DFT results

Task: estimate the HSE06 result for a neutral silicon-on-germanium antisite (site 5 of 6) in Ge6Si5C (Pm) (72-atom cell, from the pure elements) (remark: doubtful: it includes the strain energy of another functional's geometry).
Answer: formation energy E_f -0.09 eV

Q: What does optB88-vdW give for a neutral silicon monovacancy (next to 1 Si and 3 Sn) in Sn5Ge3Si4 (P1) (24-atom cell, from the pure elements) (remark: doubtful: it includes the strain energy of another functional's geometry)?
A: The formation energy E_f is 0.57 eV.

Q: What does PBEsol give for a neutral tellurium monovacancy (site 1 of 4) in Zn2HgSeTe2 (P1) (24-atom cell, from the pure elements)?
A: The formation energy E_f is 1.70 eV.

Task: estimate the HSE06 result for a neutral mercury monovacancy (site 1 of 3) in ordered Cd0.125Hg0.75Zn0.125S (P-42m) (32-atom cell, from the pure elements) (remark: doubtful: it includes the strain energy of another functional's geometry).
Answer: formation energy E_f 3.58 eV

Q: What does PBEsol give for a neutral O vacancy (site 7 of 7) in Gd2CuS2Te2O14 (P-1) (42-atom cell, from the pure elements)?
A: The formation energy E_f is 2.94 eV.

Task: estimate the PBEsol result for a neutral nitrogen self-interstitial in Hf5ScN5 (P-1) (33-atom cell, from the pure elements).
Answer: formation energy E_f -3.66 eV

Q: What does SevenNet-l3i5 (machine-learned potential) give for a neutral niobium monovacancy (site 3 of 3) in ordered Ta0.25Nb0.75N (Amm2) (24-atom cell, from the pure elements)?
A: The formation energy E_f is 3.37 eV.

Task: estimate the PBEsol result for a neutral hydrogen interstitial defect in SnRu (Pm-3m) (32-atom cell, Sn-rich) (remark: doubtful).
Answer: formation energy E_f 0.97 eV

Task: estimate the vdW-DF-cx result for a neutral Os vacancy in OsSi (Pm-3m) (32-atom cell, Si-rich) (remark: doubtful: it includes the strain energy of another functional's geometry).
Answer: formation energy E_f 1.13 eV

Q: What does r2SCAN+D3(BJ)-ATM give for a neutral H interstitial in ZrTa2AlC2 (P63/mmc) (48-atom cell, from the pure elements)?
A: The formation energy E_f is 0.19 eV.

Q: What does LDA give for a neutral hydrogen interstitial defect in Ga2AgSc2 (P4/mbm) (30-atom cell, from the pure elements) (remark: doubtful: it includes the strain energy of another functional's geometry)?
A: The formation energy E_f is -0.82 eV.

Task: estimate the HSE06 result for a neutral Ti-on-Sb antisite (next to 10 Ti) in Ti10PdSb5 (C2) (32-atom cell, from the pure elements) (remark: doubtful: it includes the strain energy of another functional's geometry).
Answer: formation energy E_f 2.32 eV

Q: What does PET-OMAD-S (machine-learned potential) give for a neutral Ir vacancy in CaRuIrSi2 (I-4m2) (25-atom cell, from the pure elements)?
A: The formation energy E_f is 3.02 eV.

Task: estimate the HSE06 result for a neutral silicon monovacancy (site 1 of 5) in ordered Sn1.5Si2.5Ge3C (P1) (32-atom cell, from the pure elements) (remark: doubtful: it includes the strain energy of another functional's geometry).
Answer: formation energy E_f 0.97 eV

Task: estimate the SevenNet-l3i5 (machine-learned potential) result for a neutral carbon interstitial defect in AuLaAs (P3m1) (27-atom cell, from the pure elements).
Answer: formation energy E_f 2.53 eV

Task: estimate the r2SCAN+rVV10 result for a neutral Te interstitial in BaFeTeO6 (P312) (27-atom cell, from the pure elements) (remark: doubtful: the run may have ended in a false, metastable or unconverged electronic or spin state).
Answer: formation energy E_f 2.02 eV